When an O atom (neighbours Ga at 1.82 Å (which has 4 O), Ga at 1.92 Å (5 O), Ga at 2.02 Å (5 O)) in amorphous InGaO_x (In/Ga = 1/5) (quenched structure 8, no defects, broadening of 1 eV, energy axis shifted so the ZnO peak matches experiment) is calculated with r2SCAN with half a core hole (remark: not checked against measurements; a learned potential made the glass), the peak cross-section of the O K-edge absorption (1st of 3 peaks) is 1.13 Mb, the peak cross-section of the O K-edge absorption (2nd of 3 peaks) is 0.85 Mb and the peak cross-section of the O K-edge absorption (3rd of 3 peaks) is 0.51 Mb.
We ran LAK with a full core hole on r2SCAN geometries on an O atom (of a hydroxyl; neighbours Ga at 1.98 Å (which has 4 O), In at 2.24 Å (5 O), In at 2.31 Å (6 O); H at 1.031 Å; 1.03 Å from the defect) at interstitial H (charge +1; as a hydroxyl; nearest metals In at 2.6 Å, In at 2.7 Å, Ga at 2.7 Å, In at 2.8 Å and In at 3.0 Å) in amorphous mixed oxide of indium, gallium and zinc in the atomic proportions 2:1:2 (1 eV broadening applied, energy calibrant: measured ZnO peak) (remark: not checked against measurements; a learned potential made the glass) and found that its peak cross-section of the O K-edge absorption (1st of 2 peaks) is 0.98 Mb and its peak cross-section of the O K-edge absorption (2nd of 2 peaks) is 1.30 Mb.
When an O atom (neighbours Ga at 1.95 Å (which has 5 O), In at 2.14 Å (5 O), In at 2.16 Å (6 O), In at 2.20 Å (6 O)) in amorphous mixed oxide of indium, gallium and zinc in the atomic proportions 4:1:1 (quenched structure 5, no defects, broadening of 1 eV, energy axis shifted so the ZnO peak matches experiment) is calculated with r2SCAN with half a core hole (remark: not checked against measurements; a learned potential made the glass), the peak cross-section of the O K-edge absorption (1st of 3 peaks) is 1.04 Mb, the peak cross-section of the O K-edge absorption (2nd of 3 peaks) is 1.09 Mb and the peak cross-section of the O K-edge absorption (3rd of 3 peaks) is 1.01 Mb.
We ran LAK with a full core hole on r2SCAN geometries on an O atom (neighbours Zn at 2.04 Å (which has 5 O), In at 2.07 Å (4 O), In at 2.12 Å (5 O), Zn at 2.14 Å (5 O); 2.73 Å from the defect) at an O vacancy (charge 0; the missing O was bonded to 2 In and 1 Zn; nearest metals In at 1.7 Å, In at 2.2 Å, Zn at 2.4 Å, In at 3.0 Å and In at 3.1 Å) in amorphous mixed oxide of indium, gallium and zinc in the atomic proportions 2:1:3 (1 eV broadening applied, energy calibrant: measured ZnO peak) (remark: not checked against measurements; a learned potential made the glass) and found that its peak cross-section of the O K-edge absorption (1st of 4 peaks) is 0.80 Mb, its peak cross-section of the O K-edge absorption (2nd of 4 peaks) is 0.67 Mb, its peak cross-section of the O K-edge absorption (3rd of 4 peaks) is 0.71 Mb and its peak cross-section of the O K-edge absorption (4th of 4 peaks) is 0.49 Mb.
We ran r2SCAN with half a core hole on an O atom (neighbours Zn at 1.96 Å (which has 4 O), Zn at 2.00 Å (5 O), In at 2.14 Å (4 O), In at 2.42 Å (6 O)) in amorphous InZnO_x (In/Zn = 2/1) (quenched structure 7, no defects, broadening of 1 eV, energy axis shifted so the ZnO peak matches experiment) (remark: not checked against measurements; a learned potential made the glass) and found that its peak cross-section of the O K-edge absorption (1st of 3 peaks) is 1.02 Mb, its peak cross-section of the O K-edge absorption (2nd of 3 peaks) is 0.91 Mb and its peak cross-section of the O K-edge absorption (3rd of 3 peaks) is 0.75 Mb.
When an O atom (neighbours Zn at 1.97 Å (which has 5 O), Zn at 2.01 Å (4 O), Zn at 2.07 Å (4 O), In at 2.17 Å (6 O)) in amorphous InZnO_x (In/Zn = 1/3) (quenched structure 7, no defects, broadening of 1 eV, energy axis shifted so the ZnO peak matches experiment) is calculated with LAK with a full core hole on r2SCAN geometries (remark: not checked against measurements; a learned potential made the glass), the peak cross-section of the O K-edge absorption (1st of 4 peaks) is 0.80 Mb, the peak cross-section of the O K-edge absorption (2nd of 4 peaks) is 0.90 Mb, the peak cross-section of the O K-edge absorption (3rd of 4 peaks) is 0.65 Mb and the peak cross-section of the O K-edge absorption (4th of 4 peaks) is 0.40 Mb.
We ran r2SCAN with a full core hole on an O atom (neighbours Ga at 1.81 Å (which has 4 O), In at 2.12 Å (6 O), In at 2.15 Å (6 O); 1.58 Å from the defect) at an O vacancy (charge +2; the missing O was bonded to 3 In and 1 Ga; nearest metals In at 2.0 Å, Ga at 2.2 Å, In at 2.4 Å, In at 2.8 Å and Zn at 3.5 Å) in InGaZnO$_{4}$ (amorphous, low density, 4.75 g/cm³) (1 eV broadening applied, energy calibrant: measured ZnO peak) (remark: not checked against measurements; a learned potential made the glass) and found that its peak cross-section of the O K-edge absorption (1st of 3 peaks) is 0.93 Mb, its peak cross-section of the O K-edge absorption (2nd of 3 peaks) is 0.68 Mb and its peak cross-section of the O K-edge absorption (3rd of 3 peaks) is 0.51 Mb.
When the mean spectrum of 8 random O atoms in amorphous mixed oxide of indium, gallium and zinc in the atomic proportions 3:2:1 (quenched structure 2, no defects, broadening of 1 eV, energy axis shifted so the ZnO peak matches experiment) is calculated with r2SCAN with half a core hole (remark: not checked against measurements; a learned potential made the glass), the peak cross-section of the O K-edge absorption (1st of 2 peaks) is 0.91 Mb and the peak cross-section of the O K-edge absorption (2nd of 2 peaks) is 0.96 Mb.
We ran LAK with a full core hole on r2SCAN geometries on the mean spectrum of 8 random O atoms in amorphous GaZnO_x (Ga/Zn = 1/1) (quenched structure 8, no defects, broadening of 1 eV, energy axis shifted so the ZnO peak matches experiment) (remark: not checked against measurements; a learned potential made the glass) and found that its peak cross-section of the O K-edge absorption (the only peak) is 1.22 Mb.
When an O atom (neighbours Ga at 1.83 Å (which has 4 O), Ga at 1.84 Å (4 O), Zn at 1.96 Å (4 O)) in amorphous GaZnO_x (Ga/Zn = 1/5) (quenched structure 4, no defects, broadening of 1 eV, energy axis shifted so the ZnO peak matches experiment) is calculated with LAK with a full core hole on r2SCAN geometries (remark: not checked against measurements; a learned potential made the glass), the peak cross-section of the O K-edge absorption (1st of 3 peaks) is 0.72 Mb, the peak cross-section of the O K-edge absorption (2nd of 3 peaks) is 1.34 Mb and the peak cross-section of the O K-edge absorption (3rd of 3 peaks) is 0.51 Mb.
When an O atom (neighbours Zn at 1.92 Å (which has 4 O), Zn at 1.94 Å (4 O), In at 2.15 Å (6 O)) in amorphous InZnO_x (In/Zn = 1/2) (quenched structure 7, no defects, broadening of 1 eV, energy axis shifted so the ZnO peak matches experiment) is calculated with r2SCAN with a full core hole (remark: not checked against measurements; a learned potential made the glass), the peak cross-section of the O K-edge absorption (1st of 3 peaks) is 1.00 Mb, the peak cross-section of the O K-edge absorption (2nd of 3 peaks) is 0.69 Mb and the peak cross-section of the O K-edge absorption (3rd of 3 peaks) is 0.43 Mb.
We ran r2SCAN with a full core hole on an O atom (neighbours Ga at 1.80 Å (which has 4 O), In at 2.09 Å (5 O), In at 2.15 Å (5 O); 3.24 Å from the defect) at an O vacancy (charge +2; the missing O was bonded to 2 Ga and 1 Zn; nearest metals Ga at 1.7 Å, Ga at 2.3 Å, Zn at 2.5 Å, Ga at 3.4 Å and Zn at 3.7 Å) in amorphous mixed oxide of indium, gallium and zinc in the atomic proportions 2:3:1 (1 eV broadening applied, energy calibrant: measured ZnO peak) (remark: not checked against measurements; a learned potential made the glass; includes a lasting rearrangement of the glass) and found that its peak cross-section of the O K-edge absorption (1st of 4 peaks) is 1.00 Mb, its peak cross-section of the O K-edge absorption (2nd of 4 peaks) is 0.78 Mb, its peak cross-section of the O K-edge absorption (3rd of 4 peaks) is 0.64 Mb and its peak cross-section of the O K-edge absorption (4th of 4 peaks) is 0.43 Mb.
We ran r2SCAN with a full core hole on an O atom (neighbours Zn at 1.85 Å (which has 3 O), Zn at 2.02 Å (4 O), Zn at 2.02 Å (4 O), In at 2.14 Å (5 O)) in amorphous mixed oxide of indium, gallium and zinc in the atomic proportions 1:1:2 (defect-free, quenched sample 7, rearranged to a lower-energy structure, broadened by 1 eV, energy axis aligned to the experimental ZnO peak) (remark: not checked against measurements; a learned potential made the glass) and found that its peak cross-section of the O K-edge absorption (1st of 3 peaks) is 1.00 Mb, its peak cross-section of the O K-edge absorption (2nd of 3 peaks) is 0.88 Mb and its peak cross-section of the O K-edge absorption (3rd of 3 peaks) is 0.49 Mb.
When an O atom (neighbours Ga at 1.79 Å (which has 4 O), Ga at 1.81 Å (4 O)) in amorphous GaZnO_x (Ga/Zn = 5/1) (quenched structure 3, no defects, broadening of 1 eV, energy axis shifted so the ZnO peak matches experiment) is calculated with r2SCAN with half a core hole (remark: not checked against measurements; a learned potential made the glass), the peak cross-section of the O K-edge absorption (1st of 2 peaks) is 1.43 Mb and the peak cross-section of the O K-edge absorption (2nd of 2 peaks) is 0.92 Mb.
We ran r2SCAN with a full core hole on an O atom (neighbours Zn at 1.91 Å (which has 4 O), Zn at 2.00 Å (4 O), Zn at 2.01 Å (4 O), In at 2.13 Å (4 O); 2.89 Å from the defect) at an O vacancy (charge 0; the missing O was bonded to 1 In and 2 Zn; nearest metals Zn at 1.4 Å, Zn at 1.7 Å, In at 1.9 Å, Zn at 3.4 Å and Zn at 3.5 Å) in amorphous InZnO_x (In/Zn = 1/1) (1 eV broadening applied, energy calibrant: measured ZnO peak) (remark: not checked against measurements; a learned potential made the glass) and found that its peak cross-section of the O K-edge absorption (1st of 2 peaks) is 1.03 Mb and its peak cross-section of the O K-edge absorption (2nd of 2 peaks) is 1.01 Mb.
When an O atom (neighbours Ga at 1.80 Å (which has 4 O), Ga at 1.84 Å (4 O), Ga at 2.10 Å (5 O); 2.5 Å from the defect) at an O vacancy (charge 0; the missing O was bonded to 4 Ga; nearest metals Ga at 1.2 Å, Ga at 1.7 Å, Ga at 2.2 Å, Ga at 2.5 Å and Ga at 3.5 Å) in Ga$_{2}$O$_{3}$ in the amorphous state (1 eV broadening applied, energy calibrant: measured ZnO peak) is calculated with r2SCAN with half a core hole (remark: not checked against measurements; a learned potential made the glass), the peak cross-section of the O K-edge absorption (1st of 4 peaks) is 1.04 Mb, the peak cross-section of the O K-edge absorption (2nd of 4 peaks) is 0.89 Mb, the peak cross-section of the O K-edge absorption (3rd of 4 peaks) is 0.63 Mb and the peak cross-section of the O K-edge absorption (4th of 4 peaks) is 0.50 Mb.
When an O atom (neighbours In at 2.08 Å (which has 6 O), In at 2.17 Å (6 O), In at 2.28 Å (5 O), In at 2.29 Å (6 O)) in amorphous InZnO_x (In/Zn = 5/1) (quenched structure 7, no defects, broadening of 1 eV, energy axis shifted so the ZnO peak matches experiment) is calculated with r2SCAN with a full core hole (remark: not checked against measurements; a learned potential made the glass), the peak cross-section of the O K-edge absorption (1st of 2 peaks) is 1.26 Mb and the peak cross-section of the O K-edge absorption (2nd of 2 peaks) is 0.85 Mb.
We ran r2SCAN with half a core hole on an O atom (neighbours Ga at 1.93 Å (which has 6 O), Ga at 1.94 Å (5 O), In at 2.04 Å (5 O)) in amorphous InGaO_x (In/Ga = 3/1) (quenched structure 5, no defects, broadening of 1 eV, energy axis shifted so the ZnO peak matches experiment) (remark: not checked against measurements; a learned potential made the glass) and found that its peak cross-section of the O K-edge absorption (1st of 2 peaks) is 1.25 Mb and its peak cross-section of the O K-edge absorption (2nd of 2 peaks) is 0.86 Mb.
We ran LAK with a full core hole on r2SCAN geometries on an O atom (neighbours Ga at 1.83 Å (which has 4 O), Ga at 1.89 Å (4 O), Zn at 1.93 Å (4 O)) in amorphous GaZnO_x (Ga/Zn = 1/2) (quenched structure 3, no defects, broadening of 1 eV, energy axis shifted so the ZnO peak matches experiment) (remark: not checked against measurements; a learned potential made the glass) and found that its peak cross-section of the O K-edge absorption (1st of 3 peaks) is 0.85 Mb, its peak cross-section of the O K-edge absorption (2nd of 3 peaks) is 1.02 Mb and its peak cross-section of the O K-edge absorption (3rd of 3 peaks) is 0.40 Mb.
When an O atom (neighbours Ga at 1.83 Å (which has 4 O), Ga at 1.99 Å (5 O), Zn at 2.09 Å (4 O); 3.23 Å from the defect) at an O vacancy (charge 0; the missing O was bonded to 2 Ga and 1 Zn; nearest metals Zn at 1.3 Å, Ga at 1.5 Å, Ga at 2.9 Å, Ga at 3.2 Å and Ga at 3.3 Å) in amorphous In-Ga-Zn oxide (In:Ga:Zn = 1:4:1) (1 eV broadening, energy scale calibrated to ZnO's measured peak) is calculated with r2SCAN with half a core hole (remark: not checked against measurements; a learned potential made the glass), the peak cross-section of the O K-edge absorption (1st of 4 peaks) is 1.32 Mb, the peak cross-section of the O K-edge absorption (2nd of 4 peaks) is 0.72 Mb, the peak cross-section of the O K-edge absorption (3rd of 4 peaks) is 0.69 Mb and the peak cross-section of the O K-edge absorption (4th of 4 peaks) is 0.62 Mb.
We ran r2SCAN with a full core hole on an O atom (of a hydroxyl; neighbours Zn at 1.89 Å (which has 4 O), Zn at 1.89 Å (4 O); H at 0.992 Å; 0.99 Å from the defect) at interstitial H (charge +1; as a hydroxyl; nearest metals Zn at 2.3 Å, Ga at 2.4 Å, Zn at 2.5 Å, Ga at 2.7 Å and Ga at 3.2 Å) in amorphous GaZnO_x (Ga/Zn = 2/1) (1 eV broadening applied, energy calibrant: measured ZnO peak) (remark: not checked against measurements; a learned potential made the glass; includes a lasting rearrangement of the glass) and found that its peak cross-section of the O K-edge absorption (1st of 3 peaks) is 1.30 Mb, its peak cross-section of the O K-edge absorption (2nd of 3 peaks) is 0.86 Mb and its peak cross-section of the O K-edge absorption (3rd of 3 peaks) is 0.51 Mb.
We ran r2SCAN with half a core hole on an O atom (neighbours Ga at 2.13 Å (which has 6 O), In at 2.14 Å (6 O), In at 2.18 Å (7 O), In at 2.23 Å (6 O)) in amorphous InGaO_x (In/Ga = 2/1) (quenched structure 2, no defects, broadening of 1 eV, energy axis shifted so the ZnO peak matches experiment) (remark: not checked against measurements; a learned potential made the glass) and found that its peak cross-section of the O K-edge absorption (1st of 2 peaks) is 1.05 Mb and its peak cross-section of the O K-edge absorption (2nd of 2 peaks) is 1.15 Mb.
When an O atom (of a hydroxyl; neighbours Ga at 1.86 Å (which has 4 O), In at 2.09 Å (6 O); H at 1.034 Å; 1.03 Å from the defect) at interstitial H (charge +1; as a hydroxyl; nearest metals Ga at 2.5 Å, Ga at 2.5 Å, In at 2.6 Å, Ga at 2.7 Å and In at 3.1 Å) in amorphous mixed oxide of indium, gallium and zinc in the atomic proportions 2:2:1 (1 eV broadening applied, energy calibrant: measured ZnO peak) is calculated with r2SCAN with a full core hole (remark: not checked against measurements; a learned potential made the glass), the peak cross-section of the O K-edge absorption (1st of 4 peaks) is 0.66 Mb, the peak cross-section of the O K-edge absorption (2nd of 4 peaks) is 0.92 Mb, the peak cross-section of the O K-edge absorption (3rd of 4 peaks) is 1.38 Mb and the peak cross-section of the O K-edge absorption (4th of 4 peaks) is 0.66 Mb.
We ran r2SCAN with a full core hole on an O atom (neighbours Ga at 1.82 Å (which has 4 O), In at 2.06 Å (5 O), Zn at 2.11 Å (5 O)) in amorphous In-Ga-Zn oxide (In:Ga:Zn = 4:2:3) (defect-free, quenched sample 6, 1 eV broadening, energy scale calibrated to ZnO's measured peak) (remark: not checked against measurements; a learned potential made the glass) and found that its peak cross-section of the O K-edge absorption (1st of 4 peaks) is 0.85 Mb, its peak cross-section of the O K-edge absorption (2nd of 4 peaks) is 0.81 Mb, its peak cross-section of the O K-edge absorption (3rd of 4 peaks) is 0.77 Mb and its peak cross-section of the O K-edge absorption (4th of 4 peaks) is 0.46 Mb.
We ran LAK with a full core hole on r2SCAN geometries on an O atom (neighbours Ga at 1.85 Å (which has 4 O), Zn at 1.99 Å (4 O), In at 2.07 Å (4 O); 2.1 Å from the defect) at an O vacancy (charge +2; the missing O was bonded to 2 In and 1 Zn; nearest metals In at 2.5 Å, In at 2.5 Å, Zn at 2.6 Å, Ga at 2.7 Å and Ga at 3.4 Å) in amorphous mixed oxide of indium, gallium and zinc in the atomic proportions 2:1:1 (1 eV broadening applied, energy calibrant: measured ZnO peak) (remark: not checked against measurements; a learned potential made the glass) and found that its peak cross-section of the O K-edge absorption (1st of 3 peaks) is 1.16 Mb, its peak cross-section of the O K-edge absorption (2nd of 3 peaks) is 0.50 Mb and its peak cross-section of the O K-edge absorption (3rd of 3 peaks) is 0.51 Mb.
We ran r2SCAN with half a core hole on an O atom (neighbours Ga at 1.83 Å (which has 4 O), Ga at 1.85 Å (4 O), Zn at 1.96 Å (4 O)) in amorphous mixed oxide of indium, gallium and zinc in the atomic proportions 1:3:2 (quenched structure 7, no defects, broadening of 1 eV, energy axis shifted so the ZnO peak matches experiment) (remark: not checked against measurements; a learned potential made the glass) and found that its peak cross-section of the O K-edge absorption (1st of 2 peaks) is 1.22 Mb and its peak cross-section of the O K-edge absorption (2nd of 2 peaks) is 1.20 Mb.
When an O atom (neighbours Zn at 2.02 Å (which has 4 O), Zn at 2.02 Å (4 O), In at 2.08 Å (5 O), In at 2.10 Å (5 O); 2.67 Å from the defect) at an O vacancy (charge +2; the missing O was bonded to 4 In; nearest metals In at 2.0 Å, In at 2.3 Å, In at 2.4 Å, In at 2.4 Å and Ga at 3.3 Å) in amorphous mixed oxide of indium, gallium and zinc in the atomic proportions 3:1:2 (1 eV broadening applied, energy calibrant: measured ZnO peak) is calculated with r2SCAN with half a core hole (remark: not checked against measurements; a learned potential made the glass; includes a lasting rearrangement of the glass), the peak cross-section of the O K-edge absorption (1st of 5 peaks) is 0.80 Mb, the peak cross-section of the O K-edge absorption (2nd of 5 peaks) is 0.94 Mb, the peak cross-section of the O K-edge absorption (3rd of 5 peaks) is 1.01 Mb, the peak cross-section of the O K-edge absorption (4th of 5 peaks) is 0.68 Mb and the peak cross-section of the O K-edge absorption (5th of 5 peaks) is 0.62 Mb.
We ran LAK with a full core hole on r2SCAN geometries on an O atom (neighbours Ga at 1.82 Å (which has 4 O), Ga at 1.84 Å (5 O), Ga at 2.08 Å (5 O)) in amorphous mixed oxide of indium, gallium and zinc in the atomic proportions 1:2:1 (quenched structure 6, no defects, broadening of 1 eV, energy axis shifted so the ZnO peak matches experiment) (remark: not checked against measurements; a learned potential made the glass) and found that its peak cross-section of the O K-edge absorption (1st of 2 peaks) is 1.18 Mb and its peak cross-section of the O K-edge absorption (2nd of 2 peaks) is 0.40 Mb.
We ran r2SCAN with a full core hole on an O atom (neighbours In at 2.08 Å (which has 5 O), In at 2.16 Å (5 O), In at 2.23 Å (5 O), In at 2.24 Å (4 O); 2.61 Å from the defect) at an O vacancy (charge 0; the missing O was bonded to 4 In; nearest metals In at 1.7 Å, In at 2.0 Å, In at 2.3 Å, In at 2.7 Å and In at 3.4 Å) in amorphous In2O3 (1 eV broadening, energy scale calibrated to ZnO's measured peak) (remark: not checked against measurements; a learned potential made the glass) and found that its peak cross-section of the O K-edge absorption (1st of 4 peaks) is 1.30 Mb, its peak cross-section of the O K-edge absorption (2nd of 4 peaks) is 0.52 Mb, its peak cross-section of the O K-edge absorption (3rd of 4 peaks) is 0.70 Mb and its peak cross-section of the O K-edge absorption (4th of 4 peaks) is 0.41 Mb.